Calculated properties

Calculations on RbCu(OH)4 in C2/m with r²SCAN+rVV10 yield a net magnetic moment of 0.0 μB per atom. With r²SCAN+U, we obtain for MnSiAs₂O₆ in P2₁/c, #14 a net magnetic moment of 0.0 μB per atom. With r²SCAN+U+rVV10, we obtain for lindbergite (MnC₂O₄·2H₂O) a net magnetic moment of 0.0 μB per atom. Calculations on CaSnTeO6 in P-31c with r²SCAN+rVV10 yield a net magnetic moment of 0.0 μB per atom. With r²SCAN, we obtain for AlZrF₇ in P2₁/c, #14 a net magnetic moment of 0.0 μB per atom. With r²SCAN+rVV10, we obtain for HgBe3Te4 in Pmn21 a net magnetic moment of 0.0 μB per atom. In experiments on Co0.5Ni0.5 (alloy, fcc, Fm-3m), the saturation moment per atom is 1.173 μB (298 K). With r²SCAN, we obtain for CoNi in R-3m, #166 a net magnetic moment of 1.3 μB per atom. Calculations on Ag7Au11In2 in P4mm with r²SCAN yield a net magnetic moment of 0.0 μB per atom.